r²SCAN on r²SCAN+rVV10 geometries predicts that one H2 molecule in amorphous carbon hydrogenated to 36 at.% H (model composition C96H54) (at one cell's lowest site, centred 2.67 Å from the nearest atom of the undisturbed glass, closest contact H to H 2.69 Å) (remark: not checked against measurements; the glass is a bond-switching model) has a solution energy (from the free gas, negative if bound) of -0.06 eV.
HSE06 on r²SCAN+rVV10 geometries gives a perovskite superlattice with SrTiO3 and BaTiO3 layered parallel to the (110) plane (3 and 1 cation planes in turn, stress-free, space group Pm) (remark: not checked against measurements) a calculated band gap of 3.49 eV.